Relaxed structures from a DFT study of In on Ge's site at the 30° Shockley partial in Ge (Fd-3m)

They can include metastable forms and reference structures, such as a clean host or a free molecule. Learned potentials proposed many of the starting structures, and made any amorphous part.

The defect in the perfect supercell (Ge575In, charge -1), relaxed in r2SCAN:
576
Lattice="20.8635 -19.6703 0 20.8635 19.6703 0 0 0 16.0607" pbc="T T T"
Ge 20.863 -17.213 0
Ge 23.18 -16.393 0.001
Ge 16.227 -13.931 0.001
Ge 23.18 -13.934 0.001
Ge 18.545 -13.112 0
Ge 25.497 -13.115 0.001
Ge 11.591 -10.654 0
Ge 18.545 -10.654 0
Ge 25.498 -10.656 0.002
Ge 13.909 -9.834 0
Ge 20.863 -9.835 0
Ge 27.814 -9.835 -0.001
Ge 13.909 -7.376 0
Ge 20.861 -7.377 0
Ge 27.788 -7.374 0.02
Ge 9.273 -6.556 0
Ge 16.226 -6.557 0
Ge 23.177 -6.558 0
Ge 30.097 -6.57 -0.001
Ge 9.273 -4.097 0
Ge 16.228 -4.099 0
Ge 23.183 -4.099 0
Ge 4.635 -3.278 0
Ge 11.591 -3.278 0
Ge 18.546 -3.28 0
Ge 25.501 -3.28 -0.001
Ge 32.454 -3.237 -0.001
Ge 4.636 -0.82 0
Ge 11.591 -0.819 0
Ge 18.547 -0.822 0
Ge 25.502 -0.821 0
Ge 32.441 -0.793 0.02
Ge 39.408 -0.822 -0.001
Ge -0.002 -0.001 0.001
Ge 6.954 0 0
Ge 13.909 0.001 0
Ge 20.864 -0.001 0
Ge 27.82 -0.001 -0.001
Ge 34.771 0.004 -0.002
Ge 6.955 2.458 0
Ge 13.909 2.459 0
Ge 20.864 2.458 0
Ge 27.818 2.458 0
Ge 34.772 2.461 0.001
Ge 9.273 3.279 0.001
Ge 16.229 3.277 -0.001
Ge 23.182 3.278 0
Ge 30.135 3.283 0
Ge 37.09 3.282 0
Ge 9.274 5.737 -0.001
Ge 16.227 5.735 -0.001
Ge 23.181 5.737 0
Ge 30.135 5.74 -0.001
Ge 11.592 6.566 0
Ge 18.544 6.558 0
Ge 25.499 6.558 0
Ge 32.454 6.558 0
Ge 18.543 9.017 0
Ge 25.5 9.016 0
Ge 13.929 9.821 0.032
Ge 20.862 9.836 0
Ge 27.817 9.837 0
Ge 20.865 12.295 -0.001
Ge 27.819 12.295 -0.001
Ge 16.247 13.099 0.031
Ge 23.182 13.113 -0.001
Ge 23.181 15.572 -0.001
Ge 18.536 16.387 -0.001
Ge 13.961 12.256 0.08
Ge 19.702 -16.393 2.008
Ge 19.703 -13.934 2.008
Ge 26.661 -13.932 2.008
Ge 15.067 -13.111 2.008
Ge 22.02 -13.115 2.008
Ge 15.068 -10.654 2.008
Ge 22.02 -10.656 2.009
Ge 28.979 -10.652 2.005
Ge 10.431 -9.834 2.007
Ge 17.385 -9.835 2.008
Ge 24.337 -9.836 2.009
Ge 10.433 -7.376 2.006
Ge 17.385 -7.376 2.008
Ge 24.323 -7.377 2.016
Ge 31.301 -7.373 1.996
Ge 12.75 -6.556 2.007
Ge 19.702 -6.558 2.008
Ge 26.634 -6.558 2.019
Ge 33.633 -6.571 2.028
Ge 5.795 -4.097 2.007
Ge 12.75 -4.098 2.007
Ge 19.705 -4.101 2.007
Ge 26.66 -4.098 2.009
Ge 33.611 -4.105 1.996
Ge 8.113 -3.278 2.007
Ge 15.068 -3.278 2.007
Ge 22.023 -3.279 2.007
Ge 28.982 -3.282 2.001
Ge 35.929 -3.282 2.004
Ge 1.161 -0.82 2.008
Ge 8.114 -0.82 2.008
Ge 15.069 -0.82 2.007
Ge 22.024 -0.821 2.007
Ge 28.977 -0.821 2.009
Ge 35.929 -0.822 2.005
Ge 3.478 0.001 2.008
Ge 10.432 0 2.008
Ge 17.387 -0.002 2.007
Ge 24.342 -0.001 2.007
Ge 31.287 0.024 2.019
Ge 38.247 -0.002 2.006
Ge 3.478 2.459 2.008
Ge 10.433 2.457 2.008
Ge 17.387 2.456 2.007
Ge 24.341 2.458 2.007
Ge 31.289 2.475 2.016
Ge 38.248 2.457 2.007
Ge 5.796 3.279 2.008
Ge 12.75 3.279 2.008
Ge 19.705 3.278 2.007
Ge 26.659 3.279 2.007
Ge 33.612 3.282 2.009
Ge 12.751 5.737 2.006
Ge 19.704 5.736 2.007
Ge 26.659 5.737 2.007
Ge 33.613 5.739 2.008
Ge 15.078 6.534 2.021
Ge 8.115 6.559 2.006
Ge 22.022 6.557 2.007
Ge 28.976 6.56 2.007
Ge 15.078 8.983 2.021
Ge 22.023 9.016 2.007
Ge 28.977 9.018 2.007
Ge 10.434 9.838 2.004
Ge 17.388 9.834 2.012
Ge 24.341 9.836 2.007
Ge 17.42 12.296 2.02
Ge 24.343 12.294 2.007
Ge 19.728 13.112 2.021
Ge 26.66 13.115 2.007
Ge 19.705 15.571 2.006
Ge 22.022 16.392 2.008
Ge 20.863 -17.213 4.015
Ge 23.181 -16.392 4.015
Ge 16.225 -13.934 4.015
Ge 23.182 -13.933 4.015
Ge 18.543 -13.114 4.016
Ge 25.5 -13.113 4.015
Ge 11.59 -10.653 4.015
Ge 18.543 -10.656 4.016
Ge 25.501 -10.654 4.015
Ge 13.908 -9.834 4.015
Ge 20.861 -9.836 4.016
Ge 27.819 -9.834 4.014
Ge 13.907 -7.376 4.015
Ge 20.855 -7.378 4.019
Ge 27.818 -7.374 4.014
Ge 9.275 -6.556 4.014
Ge 16.224 -6.557 4.014
Ge 23.17 -6.557 4.021
Ge 30.14 -6.56 4.008
Ge 9.273 -4.098 4.015
Ge 16.227 -4.098 4.015
Ge 23.181 -4.098 4.016
Ge 30.138 -4.1 4.013
Ge 37.088 -4.101 4.013
Ge 4.637 -3.277 4.015
Ge 11.591 -3.278 4.015
Ge 18.546 -3.281 4.014
Ge 25.5 -3.278 4.016
Ge 32.458 -3.282 4.007
Ge 4.638 -0.819 4.016
Ge 11.592 -0.82 4.015
Ge 18.547 -0.824 4.013
Ge 25.499 -0.82 4.016
Ge 32.452 -0.82 4.014
Ge 39.407 -0.822 4.014
Ge -0.002 -0.001 4.015
Ge 6.955 0.001 4.015
Ge 13.91 -0.001 4.015
Ge 20.864 -0.001 4.014
Ge 27.817 -0.001 4.015
Ge 34.771 -0.002 4.014
Ge 6.956 2.46 4.015
Ge 13.91 2.457 4.015
Ge 20.864 2.457 4.014
Ge 27.817 2.459 4.016
Ge 34.77 2.457 4.015
Ge 9.274 3.28 4.015
Ge 16.233 3.266 4.021
Ge 23.182 3.278 4.014
Ge 30.131 3.289 4.021
Ge 37.089 3.277 4.015
Ge 9.275 5.739 4.015
Ge 16.235 5.719 4.024
Ge 23.182 5.736 4.014
Ge 30.133 5.745 4.018
Ge 11.594 6.559 4.015
Ge 18.548 6.554 4.017
Ge 25.5 6.557 4.014
Ge 32.453 6.559 4.016
Ge 11.593 9.018 4.013
Ge 18.548 9.013 4.016
Ge 25.501 9.016 4.014
Ge 13.914 9.833 4.015
Ge 20.867 9.834 4.017
Ge 27.818 9.839 4.014
Ge 13.906 12.295 4.032
Ge 20.882 12.293 4.023
Ge 27.821 12.296 4.013
Ge 16.23 13.109 4.015
Ge 23.195 13.114 4.02
Ge 23.183 15.572 4.015
Ge 18.544 16.389 4.015
Ge 19.703 -16.393 6.023
Ge 19.704 -13.934 6.023
Ge 26.661 -13.932 6.023
Ge 15.066 -13.114 6.023
Ge 22.022 -13.114 6.023
Ge 15.066 -10.655 6.023
Ge 22.022 -10.655 6.023
Ge 28.979 -10.652 6.023
Ge 10.431 -9.833 6.023
Ge 17.383 -9.835 6.023
Ge 24.34 -9.835 6.023
Ge 10.432 -7.375 6.023
Ge 17.379 -7.377 6.023
Ge 24.339 -7.376 6.023
Ge 31.294 -7.373 6.023
Ge 12.749 -6.556 6.023
Ge 19.694 -6.558 6.023
Ge 26.66 -6.558 6.023
Ge 33.616 -6.559 6.023
Ge 5.797 -4.097 6.023
Ge 12.75 -4.098 6.023
Ge 19.703 -4.099 6.023
Ge 26.661 -4.099 6.023
Ge 33.61 -4.099 6.022
Ge 8.115 -3.277 6.023
Ge 15.068 -3.279 6.023
Ge 22.022 -3.278 6.023
Ge 28.98 -3.281 6.023
Ge 35.93 -3.282 6.023
Ge 1.159 -0.82 6.023
Ge 8.115 -0.819 6.023
Ge 15.069 -0.821 6.023
Ge 22.022 -0.82 6.023
Ge 28.977 -0.822 6.023
Ge 35.929 -0.823 6.023
Ge 3.477 0.001 6.023
Ge 10.433 0.001 6.023
Ge 17.39 -0.01 6.023
Ge 24.339 0.001 6.023
Ge 31.296 -0.001 6.022
Ge 38.248 -0.002 6.023
Ge 17.393 2.444 6.023
Ge 3.478 2.459 6.023
Ge 10.433 2.46 6.023
Ge 24.34 2.459 6.023
Ge 31.293 2.459 6.022
Ge 38.248 2.457 6.023
Ge 5.796 3.28 6.023
Ge 12.752 3.279 6.023
Ge 19.707 3.275 6.023
Ge 26.657 3.279 6.023
Ge 33.612 3.278 6.023
Ge 12.751 5.737 6.023
Ge 19.708 5.734 6.023
Ge 26.658 5.738 6.023
Ge 33.611 5.737 6.023
Ge 8.115 6.559 6.023
Ge 15.072 6.552 6.023
Ge 22.026 6.555 6.023
Ge 28.973 6.567 6.022
Ge 15.068 9.012 6.023
Ge 22.027 9.013 6.023
Ge 28.975 9.023 6.023
Ge 10.435 9.837 6.023
Ge 17.387 9.835 6.023
Ge 24.344 9.835 6.023
Ge 17.39 12.295 6.023
Ge 24.356 12.294 6.023
Ge 19.71 13.112 6.022
Ge 26.669 13.115 6.023
Ge 19.704 15.571 6.023
Ge 22.022 16.391 6.023
Ge 20.863 -17.213 8.03
Ge 23.181 -16.392 8.03
Ge 16.225 -13.934 8.03
Ge 23.182 -13.933 8.03
Ge 18.543 -13.114 8.03
Ge 25.5 -13.113 8.03
Ge 11.59 -10.653 8.03
Ge 18.543 -10.656 8.03
Ge 25.501 -10.654 8.03
Ge 13.908 -9.834 8.03
Ge 20.861 -9.836 8.03
Ge 27.819 -9.834 8.031
Ge 13.907 -7.376 8.031
Ge 20.855 -7.378 8.027
Ge 27.817 -7.375 8.032
Ge 9.275 -6.556 8.032
Ge 16.224 -6.557 8.031
Ge 23.17 -6.557 8.024
Ge 30.14 -6.56 8.038
Ge 9.273 -4.098 8.031
Ge 16.227 -4.098 8.031
Ge 23.181 -4.098 8.03
Ge 30.138 -4.1 8.033
Ge 37.088 -4.101 8.032
Ge 4.637 -3.277 8.03
Ge 11.591 -3.278 8.03
Ge 18.546 -3.281 8.032
Ge 25.5 -3.278 8.03
Ge 32.458 -3.281 8.037
Ge 4.638 -0.819 8.03
Ge 11.592 -0.82 8.03
Ge 18.547 -0.824 8.033
Ge 25.499 -0.82 8.029
Ge 32.451 -0.82 8.031
Ge 39.407 -0.822 8.031
Ge -0.002 -0.001 8.03
Ge 6.955 0.001 8.03
Ge 13.91 0 8.03
Ge 20.864 -0.001 8.031
Ge 27.817 -0.001 8.03
Ge 34.771 -0.002 8.031
Ge 6.956 2.46 8.03
Ge 13.91 2.457 8.03
Ge 20.865 2.457 8.031
Ge 27.817 2.459 8.029
Ge 34.77 2.457 8.03
Ge 9.274 3.28 8.03
Ge 16.232 3.266 8.026
Ge 23.182 3.278 8.031
Ge 30.131 3.29 8.024
Ge 37.089 3.277 8.03
Ge 9.275 5.739 8.031
Ge 16.234 5.72 8.023
Ge 23.183 5.736 8.032
Ge 30.133 5.745 8.026
Ge 11.593 6.559 8.031
Ge 18.548 6.554 8.029
Ge 25.5 6.557 8.031
Ge 32.453 6.559 8.03
Ge 11.593 9.018 8.032
Ge 18.548 9.013 8.029
Ge 25.501 9.016 8.031
Ge 13.914 9.834 8.031
Ge 20.867 9.834 8.028
Ge 27.818 9.839 8.032
Ge 13.906 12.296 8.014
Ge 20.882 12.293 8.022
Ge 27.821 12.296 8.033
Ge 16.23 13.109 8.03
Ge 23.195 13.114 8.025
Ge 23.183 15.573 8.03
Ge 18.544 16.389 8.031
Ge 19.702 -16.393 10.038
Ge 19.703 -13.934 10.037
Ge 26.66 -13.932 10.038
Ge 15.067 -13.111 10.037
Ge 22.02 -13.115 10.037
Ge 15.068 -10.654 10.037
Ge 22.02 -10.656 10.037
Ge 28.979 -10.652 10.04
Ge 10.431 -9.834 10.038
Ge 17.385 -9.834 10.038
Ge 24.337 -9.836 10.037
Ge 10.433 -7.376 10.039
Ge 17.385 -7.376 10.038
Ge 24.323 -7.377 10.03
Ge 31.301 -7.372 10.049
Ge 12.75 -6.556 10.039
Ge 19.702 -6.558 10.038
Ge 26.634 -6.558 10.027
Ge 33.633 -6.571 10.017
Ge 5.795 -4.097 10.038
Ge 12.75 -4.098 10.038
Ge 19.705 -4.1 10.039
Ge 26.66 -4.098 10.037
Ge 33.611 -4.105 10.049
Ge 8.113 -3.278 10.038
Ge 15.068 -3.278 10.038
Ge 22.023 -3.279 10.038
Ge 28.982 -3.282 10.044
Ge 35.929 -3.282 10.041
Ge 1.161 -0.82 10.037
Ge 8.114 -0.82 10.038
Ge 15.069 -0.82 10.039
Ge 22.024 -0.821 10.038
Ge 28.977 -0.82 10.036
Ge 35.929 -0.822 10.04
Ge 3.478 0.001 10.037
Ge 10.432 0 10.038
Ge 17.387 -0.002 10.039
Ge 24.342 -0.001 10.039
Ge 31.287 0.024 10.026
Ge 38.247 -0.002 10.039
Ge 3.478 2.459 10.038
Ge 10.432 2.457 10.038
Ge 17.387 2.456 10.039
Ge 24.341 2.458 10.038
Ge 31.289 2.476 10.029
Ge 38.248 2.457 10.038
Ge 5.796 3.279 10.038
Ge 12.75 3.279 10.038
Ge 19.705 3.278 10.038
Ge 26.659 3.279 10.038
Ge 33.612 3.282 10.037
Ge 12.751 5.737 10.039
Ge 19.704 5.736 10.039
Ge 26.659 5.737 10.038
Ge 33.613 5.739 10.037
Ge 15.078 6.535 10.025
Ge 8.115 6.559 10.039
Ge 22.022 6.557 10.038
Ge 28.976 6.56 10.038
Ge 15.077 8.983 10.025
Ge 22.023 9.016 10.039
Ge 28.977 9.018 10.038
Ge 10.434 9.839 10.041
Ge 17.388 9.834 10.034
Ge 24.341 9.836 10.038
Ge 17.42 12.296 10.025
Ge 24.343 12.294 10.039
Ge 19.728 13.112 10.025
Ge 26.66 13.115 10.039
Ge 19.705 15.571 10.039
Ge 22.022 16.392 10.038
Ge 20.863 -17.213 12.045
Ge 23.18 -16.393 12.045
Ge 16.227 -13.931 12.044
Ge 23.18 -13.935 12.045
Ge 18.545 -13.112 12.045
Ge 25.497 -13.115 12.045
Ge 11.591 -10.654 12.046
Ge 18.545 -10.654 12.045
Ge 25.498 -10.656 12.044
Ge 13.909 -9.834 12.046
Ge 20.863 -9.835 12.046
Ge 27.814 -9.835 12.047
Ge 13.909 -7.376 12.046
Ge 20.861 -7.377 12.046
Ge 27.788 -7.374 12.025
Ge 9.273 -6.556 12.046
Ge 16.226 -6.557 12.046
Ge 23.177 -6.558 12.045
Ge 30.097 -6.57 12.046
Ge 9.273 -4.097 12.046
Ge 16.228 -4.099 12.046
Ge 23.183 -4.099 12.045
Ge 30.145 -4.105 12.049
Ge 4.635 -3.278 12.046
Ge 11.591 -3.277 12.046
Ge 18.546 -3.28 12.046
Ge 25.501 -3.28 12.046
Ge 32.454 -3.237 12.046
Ge 4.636 -0.82 12.046
Ge 11.592 -0.819 12.046
Ge 18.547 -0.822 12.046
Ge 25.502 -0.821 12.046
Ge 32.441 -0.793 12.025
Ge 39.408 -0.822 12.046
Ge -0.002 -0.002 12.045
Ge 6.954 0 12.045
Ge 13.909 0.001 12.046
Ge 20.864 -0.001 12.046
Ge 27.82 -0.001 12.046
Ge 34.771 0.004 12.047
Ge 6.955 2.458 12.046
Ge 13.91 2.459 12.046
Ge 20.864 2.458 12.046
Ge 27.818 2.458 12.045
Ge 34.773 2.461 12.044
Ge 9.273 3.279 12.045
Ge 16.229 3.277 12.047
Ge 23.182 3.278 12.046
Ge 30.135 3.283 12.045
Ge 37.091 3.282 12.045
Ge 9.274 5.737 12.046
Ge 16.227 5.735 12.047
Ge 23.181 5.737 12.046
Ge 30.135 5.74 12.045
Ge 11.592 6.566 12.046
Ge 18.544 6.558 12.046
Ge 25.499 6.558 12.046
Ge 32.454 6.558 12.046
Ge 18.543 9.017 12.046
Ge 25.5 9.016 12.046
Ge 13.929 9.821 12.014
Ge 20.862 9.836 12.045
Ge 27.817 9.837 12.046
Ge 13.96 12.257 11.966
Ge 20.865 12.295 12.047
Ge 27.819 12.296 12.046
Ge 16.246 13.099 12.014
Ge 23.182 13.113 12.047
Ge 23.181 15.572 12.046
Ge 18.536 16.388 12.046
Ge 37.082 -4.105 12.052
Ge 11.595 9.026 12.052
Ge 19.711 -16.382 14.053
Ge 19.709 -13.927 14.053
Ge 26.647 -13.948 14.053
Ge 15.067 -13.113 14.053
Ge 22.025 -13.11 14.053
Ge 15.068 -10.655 14.053
Ge 22.025 -10.653 14.053
Ge 28.96 -10.686 14.053
Ge 10.431 -9.834 14.053
Ge 17.386 -9.835 14.053
Ge 24.341 -9.834 14.053
Ge 31.257 -9.848 14.053
Ge 10.432 -7.376 14.053
Ge 17.385 -7.377 14.053
Ge 24.338 -7.375 14.053
Ge 31.194 -7.412 14.053
Ge 12.75 -6.556 14.053
Ge 19.702 -6.558 14.053
Ge 26.655 -6.559 14.053
In 33.611 -6.556 14.054
Ge 5.796 -4.097 14.053
Ge 12.75 -4.098 14.053
Ge 19.705 -4.1 14.053
Ge 26.662 -4.1 14.053
Ge 33.612 -3.992 14.053
Ge 8.113 -3.277 14.053
Ge 15.068 -3.278 14.053
Ge 22.023 -3.28 14.053
Ge 28.981 -3.281 14.053
Ge 35.93 -3.239 14.053
Ge 1.156 -0.824 14.053
Ge 8.114 -0.819 14.053
Ge 15.069 -0.82 14.053
Ge 22.024 -0.821 14.053
Ge 28.98 -0.822 14.053
Ge 35.954 -0.794 14.053
Ge 3.473 -0.005 14.053
Ge 10.432 0.002 14.053
Ge 17.388 -0.002 14.053
Ge 24.342 -0.001 14.053
Ge 31.297 0.005 14.053
Ge 38.263 0.022 14.053
Ge 3.472 2.451 14.053
Ge 10.433 2.46 14.053
Ge 17.388 2.455 14.053
Ge 24.341 2.458 14.053
Ge 31.293 2.462 14.053
Ge 38.259 2.474 14.053
Ge 5.788 3.268 14.053
Ge 12.75 3.283 14.053
Ge 19.705 3.278 14.053
Ge 26.659 3.279 14.053
Ge 33.613 3.279 14.053
Ge 12.751 5.741 14.053
Ge 19.703 5.737 14.053
Ge 26.659 5.737 14.053
Ge 33.613 5.737 14.053
Ge 8.097 6.536 14.053
Ge 15.068 6.565 14.053
Ge 22.022 6.558 14.053
Ge 28.976 6.56 14.053
Ge 15.061 9.024 14.053
Ge 22.021 9.016 14.053
Ge 28.976 9.018 14.053
Ge 17.382 9.837 14.053
Ge 24.34 9.836 14.053
Ge 17.375 12.296 14.053
Ge 24.343 12.294 14.053
Ge 19.696 13.11 14.053
Ge 26.66 13.115 14.053
Ge 19.699 15.569 14.053
Ge 22.017 16.388 14.053
Ge 30.145 -4.105 16.057
Ge 37.081 -4.106 16.054
Ge 11.595 9.026 16.055
